Task: estimate the SevenNet-0 (machine-learned potential) result for CSi₃ [Pmn2₁, no. 31] (remark: doubtful: it relaxed to a cell whose proportions differ from the given one's by over 8%).
Answer: V/N 14.5 Å³ per atom

Task: estimate the GFN1-xTB (tight binding) result for delta′-Ti₂N (+2% (001) biaxial strain, out-of-plane dimension fixed).
Answer: E(ε) − E(0) 13.65 meV per atom and average in-plane normal stress (+ tensile, − compressive) 7.880 GPa

Task: estimate the PET-OMat-S (machine-learned potential) result for Al₃Ru₃Ti₂ [P4̄m2, no. 115] (+1.6% equibiaxial strain in (100)).
Answer: E(ε) − E(0) 2.724 meV per atom and average in-plane normal stress (+ tensile, − compressive) 1.776 GPa

Q: What does HSE06@PBE give for a free-standing 2D crystal of InSe (strained +1.5% along both in-plane axes)?
A: The E_vac − E_CBM is 4.57 eV.